HSE06 hybrid DFT gives TiSnO4 [P-42_1m] an E_f of -2.40 eV per atom.
Boltzmann equation in the hybrid HSE06, with P's mass set to 121.8 predicts that In2AlP3 [I-4m2] (temperature: 300, mass of: P, mass: 121.8) has a wave-like tunneling fraction of κ_L at 300 K from the HSE06 Boltzmann transport equation with one element's atomic mass altered of 0.20 %, a HSE06-BTE ratio of four-phonon to total scattering for heat-conducting modes at T = 300 K, with the mass of one atomic species altered of 10.0 %, a Λ_50% of κ_L accumulation (300 K, BTE, HSE06, one element's mass changed) of 291.8 nm, an a-axis lattice thermal conductivity at 300 K (BTE, HSE06, atomic mass of one element modified) of 27.48 W/mK, a κ_ph,b (300 K, HSE06 BTE, modified mass for one atomic species) of 27.48 W/mK and a c-axis κ_L at 300 K (HSE06, phonon BTE, one element's mass modified) of 18.35 W/mK.
HSE06+D3 predicts that RbIO3 [R3m] has a net magnetic moment μ of 0.00 μ_B/atom.
r2SCAN+rVV10 predicts that Ba3SbO [Pm-3m] has a mean atomic volume of 31.0 A^3/atom.
r2SCAN+rVV10 gives the (0001) face of Ba2PdCu [R3m] a surface energy per unit area of 0.28 J/m^2.
r2SCAN meta-GGA gives Mg3V2O8 [R-3m] an E_f of -2.82 eV per atom.
r2SCAN+rVV10 predicts that arsenopyrite-type FeAsSe has a r2SCAN Boltzmann-transport lattice thermal conductivity κ_l along the best-conducting direction at 300 K of 28.47 W/mK and a κ_L enhancement of the isotopically pure crystal over natural abundance at 300 K in r2SCAN with van der Waals interactions of 6.9 %.
r2SCAN meta-GGA gives LaCuO2 [P3m1] an optical dielectric constant calculated with r2SCAN of 5.34.